tetragonal ScPt2Ag (I4/mmm, No. 139), Li substitutional on Ag (Li_Ag), 1 in 8 by PBEsol → substitution energy -0.57 eV
Zr3Pd4P4 (Immm), Se substituting for P (8-fold site), 1 in 12 by PET-MAD-S 1.6 (machine-learned potential) → substitution energy 0.39 eV
monoclinic WAl5 (C2/c, No. 15), Hf substitutional on W (Hf_W), 1 in 6 by HSE06 (remark: doubtful: it includes the strain energy of another functional's geometry) → substitution energy -0.36 eV
trigonal Ag3In4Sn (P3m1, No. 156), Sb substitutional on Sn (Sb_Sn), 1 in 4 by r2SCAN+SOC (remark: doubtful: it includes the strain energy of another functional's geometry) → substitution energy 0.00 eV
HgZn2S3 (P21), Ag substituting for Hg, 1 in 4 by BEEF-vdW (remark: doubtful: it includes the strain energy of another functional's geometry) → substitution energy 0.50 eV
L12 Fe3Ga (Pm-3m), Au substituting for Fe, 1 in 24 by PBEsol → substitution energy 0.60 eV
rhombohedral SrIrRh2Ga4 (R-3m, No. 166), Na substitutional on Sr (Na_Sr), 1 in 4 by HSE06 → substitution energy 1.25 eV
tetragonal Zr3Pd2Al (P4/mmm, No. 123), Ta substitutional on Zr (Ta_Zr) (next to 4 Al, 4 Pd and 4 Zr), 1 in 12 by rev-vdW-DF2 (remark: doubtful: it includes the strain energy of another functional's geometry) → substitution energy 0.83 eV
orthorhombic lanthanum indium oxide, Lu substitutional on La (Lu_La), 1 in 8 by rev-vdW-DF2 (remark: doubtful: it includes the strain energy of another functional's geometry) → substitution energy 0.45 eV
monoclinic ordered In0.375Ga0.375Al0.25As (Cm, No. 8), Be substitutional on Al (Be_Al) (site 1 of 2), 1 in 6 by MS1 (remark: doubtful: it includes the strain energy of another functional's geometry) → substitution energy 1.41 eV
orthorhombic Ca2In3 (Fdd2, No. 43), Mg substitutional on In (Mg_In) (site 1 of 2), 1 in 18 by PBEsol → substitution energy 0.60 eV
Ba2Hg (I4/mmm), In substituting for Hg, 1 in 9 by r2SCAN → substitution energy 0.03 eV
3R-copper(I) aluminate, Be substitutional on Al (Be_Al), 1 in 7 by LDA (remark: doubtful: it includes the strain energy of another functional's geometry) → substitution energy 2.86 eV
hexagonal ZrO (P-62m), Lu substituting for Zr (6-fold site), 1 in 18 by r2SCAN-L (remark: doubtful: it includes the strain energy of another functional's geometry) → substitution energy -0.40 eV
Si2N2O (Cmc21), Na substituting for Si, 1 in 12 by r2SCAN → substitution energy 9.64 eV
tetragonal ordered Ge0.2Si0.8 (I4_1/a, No. 88), As substitutional on Ge (As_Ge), 1 in 8 by optB88-vdW (remark: doubtful: it includes the strain energy of another functional's geometry) → substitution energy 0.63 eV